r²SCAN predicts that a free-standing 4.95 nm thick (111) film of Cu (space group Fm-3m) (24 atomic layers) has a relaxed interlayer distance between layers 1 and 2 from the top of 2.046 Å, a relaxed interlayer distance between layers 2 and 3 from the top of 2.059 Å and a relaxed interlayer distance between layers 3 and 4 from the top of 2.059 Å.
r²SCAN gives a substrate-free layer, 1.29 nm thick, parallel to the (100) plane of cubic NiAl intermetallic (space group Pm-3m) (9 atomic planes, Al termination on each side, ordered O adsorption on the top surface at 6.1 atoms nm⁻²) a relaxed interlayer distance between layers 1 and 2 from the top of 1.437 Å, a relaxed interlayer distance between layers 2 and 3 from the top of 1.437 Å and a relaxed interlayer distance between layers 3 and 4 from the top of 1.424 Å.
r²SCAN gives a substrate-free layer, 1.02 nm thick, parallel to the (100) plane of cubic Al3Sc intermetallic (space group Pm-3m) (5 atomic planes, Al termination on each side, ordered F adsorption on the top surface at 6 atoms nm⁻²) a relaxed interlayer distance between layers 1 and 2 from the top of 2.010 Å, a relaxed interlayer distance between layers 2 and 3 from the top of 2.041 Å and a relaxed interlayer distance between layers 3 and 4 from the top of 2.053 Å.
r²SCAN predicts that a substrate-free layer, 0.63 nm thick, parallel to the (110) plane of cubic RhAl intermetallic (space group Pm-3m) (3 atomic planes, ordered array of 8 F adatoms per nm² on the upper surface) has a relaxed interlayer distance between layers 1 and 2 from the top of 2.085 Å and a relaxed interlayer distance between layers 2 and 3 from the top of 2.066 Å.